DFT results

compound  system  functional  remark  reaction energy of filling the O vacancy (negative if favourable) (from ½Cl2, charge 0 when empty and +1 when filled, Fermi level at the conduction band minimum) [eV]  reaction energy of filling the O vacancy (negative if favourable) (from ½Cl2, charge +2 when empty and +1 when filled, Fermi level at the conduction band minimum) [eV]
O-site Cl dopant in a-InGaZnO4 (3 K/ps quench)  original local environment of the O site: 1 Ga at 1.85 Å, 1 Zn at 1.96 Å, 2 In at 2.16 and 2.38 Å  HSE06 (relaxed in HSE06)  a learned potential made the glass; not checked against measurements; one site in one model  -0.54  -2.25